Calculated properties

| crystal | symmetry | case | theory | remark | result |
|---|---|---|---|---|---|
| ordered YSc$_{0.5}$Al$_{0.5}$N$_{2}$ | No. 82 | neutral antisite Sc on the Y sublattice (site 1 of 2), 40-atom host supercell, chemical potentials taken from the elemental phases | r2SCAN | - | formation energy -0.30 eV |
| Zr3Cr8Al | P3m1 | neutral Cr vacancy (site 2 of 4), 36-atom cell, from the pure elements | r2SCAN | - | formation energy 1.67 eV |
| PbCa$_{4}$Te$_{5}$ | No. 139 | (1 1 0)-oriented surface, film 9.5 angstroms in thickness | r2SCAN+rVV10 | - | theoretical E$_{g}$ (direct) 1.468 eV |
| Ru$_{4}$SbAs$_{3}$S$_{4}$ | No. 1 | - | evGW@r2SCAN | - | theoretical band gap E$_{g}$ 1.50 eV |
| RbO$_{2}$ | No. 15 | (0 1 0)-oriented surface, film 6.8 angstroms in thickness | r2SCAN+D3(BJ) | - | surface energy γ 0.32 J m-2 |
| Pd$_{3}$NiCo$_{2}$Ti$_{6}$ | No. 65 | - | WC | doubtful: it includes the strain energy of another functional's geometry | ΔH$_{f}$ -0.47 eV atom⁻¹ |
| ordered Cs$_{0.5}$Rb$_{0.5}$HBrCl | No. 5 | - | SCAN+rVV10 | - | ΔH$_{f}$ -1.41 eV atom⁻¹ |
| PtMg$_{4}$Si$_{2}$ | No. 166 | - | PBEsol | - | ΔH$_{f}$ -0.32 eV atom⁻¹ |
| InZn$_{2}$Sr | No. 160 | (11$\bar{2}$0)-oriented surface, film 4.4 angstroms in thickness | HSE06 | - | theoretical band gap E$_{g}$ 0.00 eV |
| AlTi$_{2}$O$_{5}$ | No. 63 | (0 0 1)-oriented surface, film 9.7 angstroms in thickness | HSE06 | doubtful | theoretical E$_{g}$ (direct) 0.406 eV |
| corundum-type Ti$_{2}$O$_{3}$ | - | - | LDA | - | density of states N(E) averaged over approximately E$_{F}$ ± 0.4 eV 0.563 states/eV per atom |
| HgAg$_{2}$GeSTe$_{3}$ | No. 8 | As atom occupying a S lattice site, 1/4 substitution | LDA | doubtful: it includes the strain energy of another functional's geometry | substitutional energy 1.01 eV |
| Rb$_{2}$TeCl$_{2}$Br$_{4}$ | No. 87 | (1 0 1)-oriented surface, film 12.2 angstroms in thickness | SCAN+rVV10 | - | electron affinity χ 3.90 eV |
| GaZn$_{3}$La$_{2}$Ge$_{4}$ | No. 115 | neutral antisite Zn on the La sublattice, 30-atom host supercell, chemical potentials taken from the elemental phases | PBEsol | - | formation energy 3.33 eV |
| Zn$_{9}$Mg$_{2}$Ca | No. 12 | (1 0 0)-oriented surface, film 4.2 angstroms in thickness | PET-MAD-S 1.6 (machine-learned potential) | - | surface energy γ 1.09 J m-2 |
| Al$_{2}$Ir | No. 63 | (0 0 1)-oriented surface, film 12.4 angstroms in thickness | PBEsol | - | surface energy γ 1.93 J m-2 |
| GeS$_{2}$ | No. 137 | C atom occupying a S lattice site, 1/16 substitution | PBEsol+SOC | - | net magnetic moment of the simulation cell (spin only) 1.999 μB; largest on-site spin moment 0.792 μB; maximum absolute local orbital moment 0.001 μB |
| ZrSn2S4Se2 | C2/m | - | r2SCAN+D3(BJ) | - | unit cell dimension a 13.86 Å; unit-cell parameter b 3.714 Å; c-axis lattice parameter 8.742 Å |
| GaRhRuZr | No. 216 | (1 1 0)-oriented surface, film 6.6 angstroms in thickness | PBEsol | - | surface energy γ 2.18 J m-2 |
| GaMnGe | No. 129 | Pb atom occupying a Ga lattice site, 1/8 substitution | PBEsol+DMFT | - | largest long-lived d-shell local moment in the paramagnetic state 2.792 μB; largest unscreened (instantaneous) d-shell local moment 3.147 μB |
| L10 AuCu | P4/mmm | Ge substituting for Au, 12.5% Ge | WC | - | density of states N(E) averaged over approximately E$_{F}$ ± 0.4 eV 0.298 states/eV per atom |
| FrLi2AgS2 | C2/m | - | HSE06 | - | density ρ 3.341 g/cc; mean nearest-neighbor separation 2.523 Å; unit cell dimension a 10.07 Å; unit-cell parameter b 5.900 Å; c-axis lattice parameter 6.837 Å; conventional-cell β 90.42 degrees |
| HfSbS$_{4}$ | - | P atom occupying a S lattice site (next to 2 Hf and 1 Sb) in a sheet, 1/24 substitution | r2SCAN | - | substitutional energy 2.23 eV |
| Ti$_{3}$Fe$_{2}$O$_{8}$ | No. 12 | - | r2SCAN | - | ΔH$_{f}$ -2.71 eV atom⁻¹ |
| Mg2AgAlSe4 | I-42m | (100) surface, 5.9 Å film | r2SCAN | - | surface energy γ 0.74 J m-2 |
| NiRuMo | No. 11 | (0 1 0)-oriented surface, film 6.3 angstroms in thickness | HSE06 | - | density of states N(E) averaged over approximately E$_{F}$ ± 0.2 eV 0.739 states/eV per atom |
| AgP2F12 | P-1 | - | r2SCAN+D3(BJ) | - | ΔH$_{f}$ -2.46 eV atom⁻¹ |
| cotunnite-type MnF$_{2}$ | - | (0 0 1)-oriented surface, film 13.7 angstroms in thickness | vdW-DF2 | not the ground state | largest on-site spin moment 4.557 μB |
| Ni$_{6}$Ti$_{5}$Mg | No. 71 | - | TM | doubtful: it includes the strain energy of another functional's geometry | ΔH$_{f}$ -0.31 eV atom⁻¹ |
| MgAgBi | P4/nmm | - | r2SCAN+D3(BJ) | - | mean atomic volume 23.0 A^3/atom |
| orthorhombic TlO4Cl | Pnma | (001) surface, 11.2 Å film | HISS | - | theoretical band gap E$_{g}$ 6.95 eV |
| NiRu$_{2}$Y$_{3}$ | No. 123 | - | PET-OMat-S (machine-learned potential) | - | lowest zone-center optical phonon frequency (negative if imaginary) 62.58 cm^-1 |